Simulation summary

According to r2SCAN meta-GGA, GdTl [P4/mmm, tetragonal] has a small-sphere absorption in water over the 400–700 nm range of 15 μm²/μm³ and a small-sphere absorption in water over the 700–1350 nm range of 6.5 μm²/μm³.